DFT results

ωB97M-V without VV10//ωB97X-D3(BJ) gives gaseous InCl2(NEt2) (name: dichloro(diethylamido)indium) (remark: not checked against measurements) a mean static electronic polarisability of 18.2 Å^3.
ωB97M-V without VV10//ωB97X-D3(BJ) gives gaseous ZrCl4(AsH3) (name: (arsine)tetrachlorozirconium) (remark: not checked against measurements) a mean static electronic polarisability of 19.6 Å^3.
ωB97M-V without VV10//ωB97X-D3(BJ) gives gaseous Hf(NH3) (name: amminehafnium) (remark: not checked against measurements) a mean static electronic polarisability of 20.2 Å^3.
ωB97M-V without VV10//ωB97X-D3(BJ) gives gaseous BMe(OMe)2 (name: dimethoxy(methyl)borane) (remark: not checked against measurements) a mean static electronic polarisability of 9.14 Å^3.
ωB97M-V without VV10//ωB97X-D3(BJ) gives gaseous SbBr3 (name: antimony tribromide) (remark: not checked against measurements) a mean static electronic polarisability of 16.1 Å^3.
ωB97M-V without VV10//ωB97X-D3(BJ) gives gaseous Ba(OH)2 (name: dihydroxobarium) (remark: not checked against measurements) a mean static electronic polarisability of 6.76 Å^3.
ωB97M-V without VV10//ωB97X-D3(BJ) gives gaseous GaEtCl2 (name: dichloro(ethyl)gallium) (remark: not checked against measurements) a mean static electronic polarisability of 12.1 Å^3.
ωB97M-V without VV10//ωB97X-D3(BJ) predicts that gaseous SnHI (name: hydridoiodotin) (remark: not checked against measurements) has a mean static electronic polarisability of 12.2 Å^3.
ωB97M-V without VV10//ωB97X-D3(BJ) gives gaseous Zn(SiH3)2 (name: bis(silyl)zinc) (remark: not checked against measurements) a mean static electronic polarisability of 14.2 Å^3.
ωB97M-V without VV10//ωB97X-D3(BJ) gives gaseous CuCl(NCMe) (name: (acetonitrile)chlorocopper) (remark: not checked against measurements) a mean static electronic polarisability of 10.6 Å^3.
ωB97M-V without VV10//ωB97X-D3(BJ) gives gaseous GeH3(NHtBu) (name: (tert-butylamino)germane) (remark: not checked against measurements) a mean static electronic polarisability of 13.6 Å^3.
ωB97M-V without VV10//ωB97X-D3(BJ) predicts that gaseous InMe2Et (name: ethyldimethylindium) (remark: not checked against measurements) has a mean static electronic polarisability of 13.4 Å^3.
ωB97M-V without VV10//ωB97X-D3(BJ) predicts that gaseous [InH3]2 (name: indium trihydride dimer) (remark: not checked against measurements) has a mean static electronic polarisability of 12.1 Å^3.
ωB97M-V without VV10//ωB97X-D3(BJ) predicts that gaseous SbCl2 (name: antimony dichloride) (remark: not checked against measurements) has a mean static electronic polarisability of 10.4 Å^3.
ωB97M-V without VV10//ωB97X-D3(BJ) gives gaseous Ir(CO)2 (name: dicarbonyliridium) (remark: not checked against measurements) a mean static electronic polarisability of 11.4 Å^3.
ωB97M-V without VV10//ωB97X-D3(BJ) gives gaseous ZrCpH2 (name: (cyclopentadienyl)dihydridozirconium) (remark: not checked against measurements) a mean static electronic polarisability of 15.7 Å^3.